First-principles data

With RPBE on rescaled PBEsol geometries, we obtain for the densely packed B-step with triangular microfacets on the Ti termination of the (111) surface of cubic TiN (Fm-3m, No. 225) ((553) vicinal, 11.2 Å terraces, step height 1 layer, no reconstruction, 2nd-lowest-energy edge termination (PBEsol, midpoint μ), min. CN = 2 at Ti, N deficit 0.33 atoms/period vs bulk + terraces) (remark: the same calculation in r2SCAN+rVV10 missed its lab check; the unreconstructed terrace may be unstable against steps) an E_step per period (μ halfway between the pure-element limits) of 650 meV, a step formation energy β per unit length (chemical potentials halfway between the elemental limits) of 214.6 meV/Å, an E_step per period (Ti-rich, μ_Ti = μ of pure Ti) of 138 meV and an E_step per period (N-rich, μ_N = μ of pure N) of 1161 meV.
Calculations on the step along [3-31] on the (110) surface of WSi2 (C11b structure, unreconstructed, one layer high, from the vicinal (5 4 -3) surface with terraces 10.2 Å wide) with RPBE on rescaled PBEsol geometries (remark: the same calculation in r2SCAN+rVV10 missed its lab check) yield an E_step per period along the step of 798 meV and a step line energy of 100.7 meV/Å.
Calculations on the step edge parallel to [1-10] between (110) terraces of cubic Cu (Fm-3m, No. 225) (no reconstruction, monolayer-high, from the (7 7 -1) vicinal surface with 12.5 Å wide terraces) with LDA on rescaled PBEsol geometries (remark: the same calculation in r2SCAN+rVV10 missed its lab check; not converged with the slab's thickness or the k-mesh) yield an E_step per period along the step of 8 meV and a step line energy of 3.0 meV/Å.